Calculated properties

* Ba₂SnSbSe₅ in Cmc2₁, (100) facet, outermost layer half a plane of Ba₂SnSbSe₅, subsurface Ba₂SnSbSe₅: r2SCAN+rVV10 work function 4.1 eV
* BaNi₉As₅ in P6₃/mmc, dilute Sn impurity: DFT (r2SCAN) (remark: it replaces As) heat of solution at saturation 0.08 eV, change of volume 9.1 Å³ per solute atom
* 4H-SiC, phosphorus dopant on a silicon site next to interstitial hydrogen: DFT (r2SCAN) metastable transition level above valence band (+2/+1) 1.31 eV, metastable transition level above valence band (+1/0) 0.56 eV
* double perovskite Sr₂InNbO₆ in P2₁/c, (101̄) facet, outermost layer O, subsurface O and O, from the bulk band edges: DFT (r2SCAN) electron affinity 2.4 eV
* Al₂Sn(BO₃)₂F₂ in I4₁/amd, sulfur dopant on a fluorine site: r2SCAN with HSE06 band edges unpaired electrons (charge +2) 1, unpaired electrons (charge +1) 0.00, unpaired electrons (charge 0) 1, unpaired electrons (charge -1) 0.00
* AgZn₃InS₅ in P1, antisite silver on the zinc sublattice, 1a site at (0.5, 0.34, 0.01): r2SCAN with HSE06 band edges (remark: further charges may be stable) transition level above valence band (0/-1) 0.62 eV, transition level below conduction band (0/-1) 1.78 eV
* Na₆CoS₄ in P6₃mc, (112̄0) facet, outermost layer Na (out of NaS), subsurface S (out of NaS), Na, Na₂CoS₂, Na, NaS, NaS and Na, from the bulk band edges: DFT (r2SCAN) ionization potential 3.1 eV
* PtF₄ in Fdd2, (010) facet, outermost layer half a plane of F, subsurface half a plane of F and Pt: DFT (r2SCAN) filled surface states above valence top 1.10 eV, empty surface states below conduction bottom 0.12 eV, tensile surface stress averaged over directions 0.3 N/m